{"compound": "m-ZrO2", "system": "(F_i + H_i) complex, charge +1, spin 1/2, about C1 symmetry, nucleus: Zr with 7 O at 2.05 to 2.28 Å, 4.29 Å from the atom with the most spin", "method": "HSE06", "remark": "the isotropic part is numerically unsure by about 3 MHz; the isotropic part lacks core polarization", "⁹¹Zr hyperfine interaction tensor eigenvalue closest to zero [MHz]": -6.53, "⁹¹Zr principal hyperfine coupling constant of intermediate magnitude [MHz]": -6.62, "largest-magnitude principal value of the ⁹¹Zr hyperfine tensor [MHz]": -15.0}
{"compound": "HfZrO4", "space_group": "Pc", "system": "Al on Zr's site, polar orthorhombic phase, Hf and Zr in alternate (001) planes, charge +1, spin 1, about C1 symmetry, nucleus: Zr with 7 O at 2.00 to 2.51 Å, 2.51 Å from the atom with the most spin", "method": "HSE06", "remark": "a lower, rearranged state exists; the isotropic part is numerically unsure by about 3 MHz; the isotropic part lacks core polarization", "⁹¹Zr hyperfine interaction tensor eigenvalue closest to zero [MHz]": 2.01, "⁹¹Zr principal hyperfine coupling constant of intermediate magnitude [MHz]": 2.28, "largest-magnitude principal value of the ⁹¹Zr hyperfine tensor [MHz]": 2.51}